Computed values

formula; system; method; remark; binding energy (positive if bound) relative to interstitial H 6.8 Å into the 4H-SiC (Fermi level at mid-gap of 4H-SiC) [eV]; binding energy (positive if bound) relative to interstitial H 6.8 Å into the 4H-SiC (Fermi level at the CBM of 4H-SiC) [eV]
P_C–H complex near the SiO2/4H-SiC(11-20) interface; 2.1 Å into the 4H-SiC from interface 1; HSE; "one site in one model; not checked against measurements"; 2.42; 0.53